formula, space group, case, method, result, measured
NaCl-type SrO, -, -, DFT-LDA, cell parameter a 5.079 Å; crystallographic density Dx 5.253 g/cc; avg. NN distance rNN 2.540 Å; shortest interatomic distance 2.540 Å, "a = 5.16 Å (rocksalt, 298 K), density = 5.1 g/cm³ (rock-salt)"
SnSi11, "C2, monoclinic", -, r²SCAN, cell parameter a 12.35 Å; unit-cell parameter b 5.531 Å; c 7.819 Å; crystallographic density Dx 2.801 g/cc; avg. NN distance rNN 2.369 Å; average bond length from Sn to its 4 closest atoms 2.550 Å, -
ordered InAs0.6Sb0.4, "Cm, monoclinic", "indium-site mercury (site 2 of 5), doped with 10% mercury", GGA-PBE, cell parameter a 14.97 Å; unit-cell parameter b 4.444 Å; c 11.09 Å; mean distance between the dopant and its 4 nearest neighbours 2.702 Å; volume change per atom -0.169 %, -
GaAlO3, "Cm, monoclinic", "gallium-site tin (6-fold site), doped with 25% tin", GGA-PBEsol, cell parameter a 12.32 Å; unit-cell parameter b 3.044 Å; c 5.798 Å; mean distance between the dopant and its 6 nearest neighbours 2.161 Å; volume change per atom 6.171 %, -
SnGeSi, P1, -, GGA-PBEsol, cell parameter a 4.149 Å; unit-cell parameter b 7.229 Å; c 10.97 Å, -
SiGeO4, P21, -, r²SCAN, "cell parameter a 4.951 Å; unit-cell parameter b 8.375 Å; c 5.083 Å; crystallographic density Dx 2.967 g/cc; avg. NN distance rNN 1.631 Å; ∠(a, c) of the conventional cell 119.0 °", -
zinc-blende ScN, "F-43m, cubic", -, GGA-PBE, cell parameter a 4.895 Å; crystallographic density Dx 3.339 g/cc; avg. NN distance rNN 2.120 Å; average bond length from Sc to its 4 closest atoms 2.120 Å, "ScN (B1, Fm-3m): density = 4.21 g/cm³"
Ga4Sb3P, P-43m, "Sn substituting for Sb, 8.33% Sn", GGA-PBEsol, cell parameter a 5.941 Å; mean distance between the dopant and its 4 nearest neighbours 2.596 Å; volume change per atom -0.053 %, -
TaWSi4, "F222, orthorhombic", -, GGA-PBEsol, cell parameter a 4.653 Å; unit-cell parameter b 8.273 Å; c 8.649 Å; crystallographic density Dx 9.518 g/cc; avg. NN distance rNN 2.531 Å; average bond length from Ta to its 14 closest atoms 2.820 Å, -
Hf2InC MAX phase, P63/mmc, "Sn substituting for In, under +1.5% of biaxial strain in the (0001) plane (on the ordered crystal's own axes), 25% Sn", GGA-PBE, cell parameter a 3.374 Å; c 14.66 Å; mean distance between the dopant and its 12 nearest neighbours 3.229 Å; volume change per atom -0.682 %, -
SnSi2, "P3m1, trigonal", "silicon-site aluminum (site 6 of 8), substitution level 1/32", GGA-PBEsol, cell parameter a 4.086 Å; c 20.39 Å; mean distance between the dopant and its 4 nearest neighbours 2.480 Å; volume change per atom 0.342 %, -
TiNbW2Al12, Fmmm, "Ga substituting for Al (next to 8 Al, 1 Nb, 1 Ti and 2 W), 1 in 24", GGA-PBEsol, cell parameter a 7.582 Å; unit-cell parameter b 7.615 Å; c 16.78 Å; mean distance between the dopant and its 12 nearest neighbours 2.785 Å; volume change per atom -0.145 %, -
4H-SiC, P63mc, -, GGA-PBEsol, cell parameter a 3.078 Å; c 10.08 Å; crystallographic density Dx 3.221 g/cc; avg. NN distance rNN 1.885 Å; d_min (non-H atoms only) 1.883 Å, "a = 3.073, c = 10.053 Å (4H, 300 K, X-ray diffraction), density = 3.21 g/cm³ (4H)"
ordered In0.5Ga0.5Se, -, "2D slab, with +2% equibiaxial strain applied in the sheet plane", GGA-PBEsol, cell parameter a 3.939 Å; thickness between the outermost atoms 5.018 Å, -
ordered Mg0.6Zn0.4O, "R-3m, rhombohedral", -, GGA-PBEsol, cell parameter a 3.000 Å; c 36.53 Å, -
LaZn2AlAs, "P4/nmm, tetragonal", "zinc-site cadmium (4-fold site), doped with 25% cadmium", GGA-PBE, cell parameter a 4.607 Å; c 10.13 Å; mean distance between the dopant and its 4 nearest neighbours 2.690 Å; volume change per atom 3.948 %, -
MgZn2O3, Cm, "La substituting for Mg, 1 in 6", DFT-LDA, cell parameter a 5.620 Å; unit-cell parameter b 9.762 Å; c 5.221 Å; mean distance between the dopant and its 4 nearest neighbours 2.251 Å; volume change per atom 4.174 %, -
InAl3AsPSb2, "Pmm2, orthorhombic", -, r²SCAN, cell parameter a 4.235 Å; unit-cell parameter b 8.404 Å; c 5.991 Å, -
Cd2PCl, -, "(11-20)-oriented slab, around 9 Å in thickness, indices relative to the ordered structure's axes", GGA-PBEsol, cell parameter a 6.830 Å; unit-cell parameter b 7.430 Å; avg. NN distance rNN 2.484 Å; thickness between the outermost atoms 7.365 Å, -
La5YO9, Cm, "F substituting for O (site 1 of 9), 1 in 18", GGA-PBEsol, cell parameter a 13.68 Å; unit-cell parameter b 3.926 Å; c 9.028 Å; mean distance between the dopant and its 4 nearest neighbours 2.492 Å; volume change per atom 1.214 %, -
PbMnI4, "R-3m, rhombohedral", -, PBE+D3(BJ), cell parameter a 4.261 Å; c 41.83 Å, -
ordered WS1.75Te0.25, "P3m1, trigonal", "tungsten-site molybdenum (site 4 of 4), substitution level 1/12", PBE+D3(BJ), cell parameter a 3.193 Å; c 24.66 Å; mean distance between the dopant and its 6 nearest neighbours 2.415 Å; volume change per atom -0.022 %, -
CoSi, "R3, rhombohedral", "silicon-site bismuth (site 2 of 2), 1-in-16 doping, with +1.6% equibiaxial strain parallel to (111)", GGA-PBEsol, cell parameter a 6.302 Å; c 7.713 Å; mean distance between the dopant and its 13 nearest neighbours 2.667 Å; volume change per atom 2.685 %, -
Sc6InN7, "C2/m, monoclinic", "nitrogen-site oxygen (site 2 of 4), substitution level 1/14", GGA-PBEsol, cell parameter a 13.81 Å; unit-cell parameter b 3.180 Å; c 7.777 Å; mean distance between the dopant and its 6 nearest neighbours 2.298 Å; volume change per atom -0.266 %, -
MgTiO3, -, "(0001)-oriented slab, ~9 Å thick", GGA-PBEsol, cell parameter a 5.052 Å; avg. NN distance rNN 1.888 Å; thickness between the outermost atoms 7.264 Å, -
SnGe4Si7, "Cm, monoclinic", "silicon-site phosphorus (site 2 of 7), doped with 7.14% phosphorus", r²SCAN, cell parameter a 20.44 Å; unit-cell parameter b 3.960 Å; c 6.883 Å; mean distance between the dopant and its 4 nearest neighbours 2.384 Å; volume change per atom -0.614 %, -
Al4Ga2Te3Se3, -, sheet, GGA-PBE, cell parameter a 6.865 Å; thickness between the outermost atoms 4.967 Å, -
TiCoGe, "P-62m, hexagonal", -, GGA-PBE, cell parameter a 6.181 Å; c 3.749 Å; crystallographic density Dx 7.205 g/cc; avg. NN distance rNN 2.469 Å; average bond length from Ge to its 9 closest atoms 2.527 Å, "a = 6.222, c = 3.727 Å (Fe2P type, hexagonal, X-ray diffraction)"
K3NbO8, "I-42m, tetragonal", "potassium-site calcium (12-fold site), doped with 16.7% calcium", r²SCAN, cell parameter a 6.679 Å; c 7.837 Å; mean distance between the dopant and its 12 nearest neighbours 2.762 Å; volume change per atom -2.895 %, -
CsCl-type FeAl, -, -, GGA-PBEsol, cell parameter a 2.846 Å; crystallographic density Dx 5.966 g/cc; avg. NN distance rNN 2.465 Å; shortest interatomic distance 2.465 Å, "a = 2.908 Å (CsCl type, powder diffraction), density = 5.6 g/cm³"
Ta2W2GeSi7, Cm, "As substituting for Ge, 1 in 4", r²SCAN, cell parameter a 7.986 Å; unit-cell parameter b 4.616 Å; c 9.204 Å; mean distance between the dopant and its 10 nearest neighbours 2.683 Å; volume change per atom 0.020 %, -
TiAu4, I4/m, -, r²SCAN, cell parameter a 6.529 Å; c 3.985 Å; crystallographic density Dx 16.34 g/cc; avg. NN distance rNN 2.811 Å; shortest interatomic distance 2.802 Å, "a = 6.485, c = 4.002 Å (tI10)"